Simulation summary

Ru3Co2Ni (P4/mmm) / r2SCAN meta-GGA / density of states within about 0.2 eV of the Fermi energy 1.093 states/eV per atom / DOS spin polarization near E_F 20.91 % / maximum local spin moment 2.128 μB
Pt2CoNi2Al5 (C2/m), ε_[010] = +0.8%, uniaxial / GGA-PBEsol / density of states within about 0.2 eV of the Fermi energy 0.422 states/eV per atom / E(ε) − E(0) 0.382 meV per atom / tension-positive uniaxial stress 1.322 GPa
FeTaS2Te2 (P-6m2) / GGA-PBE / density of states within about 0.2 eV of the Fermi energy 1.101 states/eV per atom / DOS spin polarization near E_F -10.36 % / maximum local spin moment 1.953 μB
Pb2FeNbO6 (P4/mmm) / GGA-PBEsol / density of states within about 0.2 eV of the Fermi energy 0.320 states/eV per atom / DOS spin polarization near E_F -48.92 % / maximum local spin moment 2.932 μB [measured: PbFe0.5Nb0.5O3 (alloy, rhombohedral perovskite, R3): ordered moment 0.8 μB (polycrystal, for Fe, 77 K, neutron diffraction)]
PdCo2 (P-3m1) / GGA-PBEsol / density of states within about 0.2 eV of the Fermi energy 0.889 states/eV per atom / mean Fermi speed 3.671 10⁵ m/s / DOS spin polarization near E_F -60.76 % / maximum local spin moment 1.826 μB
V2TaCrC4 (C2/m) / GGA-PBEsol / density of states within about 0.2 eV of the Fermi energy 0.504 states/eV per atom / DOS spin polarization near E_F 3.66 % / maximum local spin moment 1.470 μB
Sn3SiGe2 (Imm2), +2% equibiaxial strain in (001) / GGA-PBEsol (remark: doubtful) / density of states within about 0.2 eV of the Fermi energy 0.104 states/eV per atom
TaMoCo4 (F-43m) / GGA-PBE / density of states within about 0.2 eV of the Fermi energy 1.776 states/eV per atom / DOS spin polarization near E_F -9.11 % / maximum local spin moment 0.376 μB